Calculated properties

(110) Rb3O4F surface in I4/mmm, #139, slab thickness = 11.4 Å / r2SCAN meta-GGA / E_vac − E_F: 3.84 eV
Sc3O in R-3c, (10-10) surface, 8.1 Å film / SG4 / E_vac − E_F: 2.96 eV
(11-20) Ti4C3Bi surface in R-3m, #166, slab thickness = 7.9 Å / r2SCAN meta-GGA / E_vac − E_F: 3.67 eV
CrRh8, slab model of the (100) surface, roughly 8 Å in thickness, a {110} face of the cubic parent, outermost rhodium substituted with iridium / r2SCAN meta-GGA / E_vac − E_F: 4.90 eV
(10-10) Co2Ga2Ge surface in P-3m1, #164, slab thickness = 3.4 Å / r2SCAN meta-GGA / E_vac − E_F: 4.53 eV
(110) Ti3InAl2 surface in P4/mmm, #123, slab thickness = 8.1 Å / r2SCAN meta-GGA / E_vac − E_F: 4.11 eV
(001) VFe2Pd6 surface in Fmmm, #69, slab thickness = 11.5 Å / GGA-PBEsol (remark: doubtful) / E_vac − E_F: 4.79 eV
ScZr2Fe, slab model of the (001) surface, thickness: approx. 8 Å, indexing: ordered cell, substitution: Co for outermost Fe / HSE06 hybrid DFT (remark: doubtful) / E_vac − E_F: 3.75 eV
(110) Ca2PtAu surface in P4/mmm, #123, slab thickness = 9.9 Å / GGA-PBEsol / E_vac − E_F: 2.90 eV
(001) RuNi4 surface in Immm, #71, slab thickness = 6.2 Å / r2SCAN meta-GGA / E_vac − E_F: 4.12 eV
(110) Mg2Hf2Ti surface in I4/mmm, #139, slab thickness = 4.2 Å / r²SCAN+SOC / E_vac − E_F: 3.59 eV
(110) HfMnAu4 surface in P4/mmm, #123, slab thickness = 9.8 Å / GGA-PBEsol / E_vac − E_F: 4.74 eV